{"compound": "ordered Hf0.5Ti0.5Al", "space_group": "P4/mmm", "system": "shear strain of +4.5% between the [001] and [110] directions", "method": "DFT-PBEsol", "average DOS within approximately ±0.2 eV of the Fermi level [states/eV per atom]": 0.825, "average band velocity magnitude at EF [10⁵ m/s]": 4.040, "elastic strain energy [meV/atom]": 12.08, "τ [GPa]": 5.030}
{"compound": "AuTi3", "space_group": "Cmcm", "system": "cell parameters taken from Ti3Rh", "method": "optPBE-vdW", "average DOS within approximately ±0.2 eV of the Fermi level [states/eV per atom]": 1.265}
{"compound": "RuTa2", "space_group": "P-3m1", "method": "DFT-r2SCAN", "average DOS within approximately ±0.2 eV of the Fermi level [states/eV per atom]": 0.349}
{"compound": "NiRuSc2", "space_group": "P4/mmm", "method": "vdW-DF3-opt2", "average DOS within approximately ±0.2 eV of the Fermi level [states/eV per atom]": 0.425}